1. amorphous oxide with a metal composition of In:Ga:Zn = 1:1:2, O atom (neighbours Ga at 1.84 Å (which has 4 O), Zn at 2.06 Å (5 O), Zn at 2.08 Å (5 O), Zn at 2.15 Å (4 O)), defect-free, quenched sample 3, 1 eV broadening, energy scale calibrated to ZnO's measured peak: r²SCAN with half a core hole (remark: not checked against measurements; a learned potential made the glass) peak cross-section of the O K-edge absorption (1st of 3 peaks) 1.17 Mb, peak cross-section of the O K-edge absorption (2nd of 3 peaks) 1.17 Mb, peak cross-section of the O K-edge absorption (3rd of 3 peaks) 0.88 Mb
2. amorphous In-Ga-Zn oxide (In:Ga:Zn = 2:1:1), O atom (of a hydroxyl; neighbours Zn at 2.02 Å (which has 4 O), Zn at 2.09 Å (5 O), In at 2.17 Å (6 O); H at 0.996 Å; 1.0 Å from the defect) at interstitial H (charge +1; as a hydroxyl; nearest metals Zn at 2.4 Å, In at 2.6 Å, Zn at 2.6 Å, Ga at 2.7 Å and In at 2.8 Å), 1 eV broadening, energy scale calibrated to ZnO's measured peak: LAK with a full core hole on r²SCAN geometries (remark: not checked against measurements; a learned potential made the glass; includes a lasting rearrangement of the glass) peak cross-section of the O K-edge absorption (1st of 2 peaks) 0.86 Mb, peak cross-section of the O K-edge absorption (2nd of 2 peaks) 1.35 Mb
3. amorphous In-Ga-O with In:Ga = 1:1, O atom (neighbours Ga at 1.87 Å (which has 4 O), Ga at 1.88 Å (4 O), Ga at 1.91 Å (3 O); 3.16 Å from the defect) at an O vacancy (charge 0; the missing O was bonded to 2 In and 1 Ga; nearest metals Ga at 1.5 Å, In at 1.7 Å, In at 2.7 Å, Ga at 3.1 Å and Ga at 3.2 Å), 1 eV broadening, energy scale calibrated to ZnO's measured peak: r²SCAN with a full core hole (remark: not checked against measurements; a learned potential made the glass) peak cross-section of the O K-edge absorption (1st of 4 peaks) 1.16 Mb, peak cross-section of the O K-edge absorption (2nd of 4 peaks) 1.10 Mb, peak cross-section of the O K-edge absorption (3rd of 4 peaks) 0.72 Mb, peak cross-section of the O K-edge absorption (4th of 4 peaks) 0.39 Mb
4. amorphous In-Ga-Zn oxide (In:Ga:Zn = 1:1:4), O atom (neighbours Ga at 1.86 Å (which has 4 O), Ga at 1.87 Å (4 O), Zn at 1.89 Å (4 O)), defect-free, quenched sample 3, 1 eV broadening, energy scale calibrated to ZnO's measured peak: LAK with a full core hole on r²SCAN geometries (remark: not checked against measurements; a learned potential made the glass) peak cross-section of the O K-edge absorption (1st of 2 peaks) 1.30 Mb, peak cross-section of the O K-edge absorption (2nd of 2 peaks) 0.41 Mb
5. a-InGaZnO₄ model prepared by cooling at 3 K/ps, O atom (neighbours Ga at 1.85 Å (which has 4 O), In at 2.09 Å (6 O), In at 2.20 Å (6 O)), defect-free, quenched sample 4, 1 eV broadening, energy scale calibrated to ZnO's measured peak: r²SCAN with a full core hole (remark: not checked against measurements; a learned potential made the glass) peak cross-section of the O K-edge absorption (1st of 4 peaks) 1.02 Mb, peak cross-section of the O K-edge absorption (2nd of 4 peaks) 0.81 Mb, peak cross-section of the O K-edge absorption (3rd of 4 peaks) 0.60 Mb, peak cross-section of the O K-edge absorption (4th of 4 peaks) 0.43 Mb
6. amorphous In-Zn-O with In:Zn = 1:3, O atom (neighbours Zn at 1.93 Å (which has 4 O), Zn at 1.98 Å (4 O), Zn at 2.05 Å (5 O), In at 2.09 Å (6 O)), defect-free, quenched sample 1, 1 eV broadening, energy scale calibrated to ZnO's measured peak: LAK with a full core hole on r²SCAN geometries (remark: not checked against measurements; a learned potential made the glass) peak cross-section of the O K-edge absorption (1st of 3 peaks) 0.81 Mb, peak cross-section of the O K-edge absorption (2nd of 3 peaks) 0.87 Mb, peak cross-section of the O K-edge absorption (3rd of 3 peaks) 0.39 Mb
7. amorphous In-Ga-O with In:Ga = 3:1, O atom (neighbours Ga at 1.83 Å (which has 4 O), In at 2.11 Å (5 O), In at 2.19 Å (6 O)), defect-free, quenched sample 1, 1 eV broadening, energy scale calibrated to ZnO's measured peak: r²SCAN with a full core hole (remark: not checked against measurements; a learned potential made the glass) peak cross-section of the O K-edge absorption (1st of 2 peaks) 1.22 Mb, peak cross-section of the O K-edge absorption (2nd of 2 peaks) 0.72 Mb
8. amorphous oxide with a metal composition of In:Ga:Zn = 3:1:1, O atom (neighbours In at 2.11 Å (which has 5 O), In at 2.14 Å (6 O), In at 2.18 Å (6 O), In at 2.31 Å (4 O); 2.59 Å from the defect) at an O vacancy (charge 0; the missing O was bonded to 4 In; nearest metals In at 1.9 Å, In at 2.0 Å, In at 2.6 Å, In at 2.6 Å and In at 3.6 Å), 1 eV broadening, energy scale calibrated to ZnO's measured peak: r²SCAN with a full core hole (remark: not checked against measurements; a learned potential made the glass) peak cross-section of the O K-edge absorption (1st of 4 peaks) 1.06 Mb, peak cross-section of the O K-edge absorption (2nd of 4 peaks) 0.66 Mb, peak cross-section of the O K-edge absorption (3rd of 4 peaks) 0.73 Mb, peak cross-section of the O K-edge absorption (4th of 4 peaks) 0.39 Mb
9. amorphous oxide with a metal composition of In:Ga:Zn = 10:1:1, O atom (neighbours In at 2.12 Å (which has 5 O), In at 2.14 Å (5 O), In at 2.20 Å (5 O), Zn at 2.32 Å (5 O)), defect-free, quenched sample 1, 1 eV broadening, energy scale calibrated to ZnO's measured peak: r²SCAN with a full core hole (remark: not checked against measurements; a learned potential made the glass) peak cross-section of the O K-edge absorption (1st of 2 peaks) 1.08 Mb, peak cross-section of the O K-edge absorption (2nd of 2 peaks) 0.85 Mb
10. amorphous oxide with a metal composition of In:Ga:Zn = 3:1:2, O atom (neighbours Ga at 2.02 Å (which has 6 O), In at 2.17 Å (6 O), In at 2.19 Å (6 O), In at 2.22 Å (6 O)), defect-free, quenched sample 3, 1 eV broadening, energy scale calibrated to ZnO's measured peak: r²SCAN with a full core hole (remark: not checked against measurements; a learned potential made the glass) peak cross-section of the O K-edge absorption (1st of 2 peaks) 0.80 Mb, peak cross-section of the O K-edge absorption (2nd of 2 peaks) 1.19 Mb
11. amorphous oxide with a metal composition of In:Ga:Zn = 2:1:2, O atom (neighbours Ga at 1.85 Å (which has 4 O), Zn at 1.91 Å (4 O), Zn at 2.05 Å (5 O), Zn at 2.08 Å (5 O)), defect-free, quenched sample 3, 1 eV broadening, energy scale calibrated to ZnO's measured peak: r²SCAN with a full core hole (remark: not checked against measurements; a learned potential made the glass) peak cross-section of the O K-edge absorption (1st of 2 peaks) 1.65 Mb, peak cross-section of the O K-edge absorption (2nd of 2 peaks) 0.54 Mb
12. amorphous In-Ga-Zn oxide (In:Ga:Zn = 1:2:1), O atom (neighbours Ga at 1.87 Å (which has 5 O), Zn at 1.92 Å (4 O), In at 2.04 Å (5 O); 2.71 Å from the defect) at an O vacancy (charge 0; the missing O was bonded to 1 In and 2 Ga; nearest metals In at 1.6 Å, Ga at 1.7 Å, Ga at 2.1 Å, Ga at 3.5 Å and Ga at 3.7 Å), 1 eV broadening, energy scale calibrated to ZnO's measured peak: LAK with a full core hole on r²SCAN geometries (remark: not checked against measurements; a learned potential made the glass) peak cross-section of the O K-edge absorption (1st of 2 peaks) 0.80 Mb, peak cross-section of the O K-edge absorption (2nd of 2 peaks) 0.76 Mb